Q: What does ωB97M-V//ωB97X-D3(BJ) give for the gas-phase dissociation ZnH(OiPr)⁻ → ZnH + OiPr⁻ (remark: not checked against measurements; the ion is at best metastable)?
A: The dissociation energy at 0 K is 1.96 eV.

Task: estimate the ωB97M-V//ωB97X-D3(BJ) result for the gas-phase dissociation CCl3O⁺ (in loosely held pieces) → COCl2 + Cl⁺ (parent molecule: trichloromethoxy radical) (remark: not checked against measurements).
Answer: dissociation energy at 0 K 4.16 eV

Task: estimate the ωB97M-V//ωB97X-D3(BJ) result for the gas-phase reaction MgF(NH2)⁻ → Mg(NH2)⁻ + F (remark: not checked against measurements).
Answer: dissociation energy at 0 K 5.34 eV

Q: What does ωB97M-V//ωB97X-D3(BJ) give for the gas-phase dissociation RuCpCl(CO)⁺ → RuCpCl⁺ + CO (remark: not checked against measurements)?
A: The dissociation energy at 0 K is 1.27 eV.

Task: estimate the ωB97M-V//ωB97X-D3(BJ) result for the gas-phase dissociation Ir(Me-amd)(CO)⁺ → Ir(Me-amd) + CO⁺ (Me-amd: N,N'-dimethylacetamidinato) (remark: not checked against measurements).
Answer: dissociation energy at 0 K 10.51 eV

Task: estimate the ωB97M-V//ωB97X-D3(BJ) result for the gas-phase dissociation IrHF3⁻ → IrF3 + H⁻ (remark: not checked against measurements).
Answer: dissociation energy at 0 K 5.48 eV

Task: estimate the ωB97M-V//ωB97X-D3(BJ) result for the gas-phase dissociation BHBr⁺ → BH⁺ + Br (remark: not checked against measurements).
Answer: dissociation energy at 0 K 5.91 eV

Task: estimate the ωB97M-V//ωB97X-D3(BJ) result for ReO3(NH2)⁻(g) → ReO3(g) + NH2⁻(g) (remark: not checked against measurements).
Answer: dissociation energy at 0 K 4.80 eV

Task: estimate the ωB97M-V//ωB97X-D3(BJ) result for the gas-phase dissociation RuCp(dmpd)⁺ → Ru(dmpd) + Cp⁺ (dmpd: 2,4-dimethylpentadienyl) (remark: not checked against measurements).
Answer: dissociation energy at 0 K 7.04 eV

Task: estimate the ωB97M-V//ωB97X-D3(BJ) result for the gas-phase dissociation HfCp2H⁻ → HfCp2⁻ + H (remark: not checked against measurements; a ground state's spin is unsure; more diffuse functions might bind the anion more).
Answer: dissociation energy at 0 K 3.45 eV

Task: estimate the ωB97M-V//ωB97X-D3(BJ) result for the gas-phase dissociation AuMe(CO)⁺ → AuMe + CO⁺ (remark: not checked against measurements).
Answer: dissociation energy at 0 K 6.51 eV

Q: What does ωB97M-V//ωB97X-D3(BJ) give for the gas-phase dissociation ScFCl2⁺ → ScCl2 + F⁺ (remark: not checked against measurements)?
A: The dissociation energy at 0 K is 13.21 eV.